Computed values

When N on O's site next to a vacancy of Al in theta-Al2O3 (space group C2/m) (charge -3, spin 1/2, on the Al site with 4 O at a mean 1.77 Å and the O site with 3 Al at a mean 1.83 Å, about Cs symmetry, nucleus: N with 2 Al at 1.92 Å, part of the defect and with the most spin) is calculated with r²SCAN on HSE06 geometries (remark: in a test radical the isotropic part was over 25% off the all-electron value), the isotropic ¹⁴N hyperfine coupling a is 60.2 MHz and the axial ¹⁴N hyperfine coupling b (A∥ = a + 2b) is 40.6 MHz. When Al-site Sn (Sn_Al) in wurtzite AlN (charge 0, spin 1/2, about Cs symmetry, nucleus: N with 3 Al at 1.85 to 1.88 Å and 1 Sn at 2.16 Å, 2.16 Å from the atom with the most spin, mean of 3 alike) is calculated with HSE06 (remark: this charge is never the stable one), the isotropic ¹⁴N hyperfine coupling a is 70.2 MHz, the axial ¹⁴N hyperfine coupling b (A∥ = a + 2b) is 7.39 MHz, the quadrupole coupling eQVzz/h of ¹⁴N is 1.07 MHz, the field-gradient asymmetry η is 0.19, the net spin on the atom (in its Voronoi cell) is 0.155 electrons and the net s spin on the atom (in its PAW sphere) is 0.023 electrons.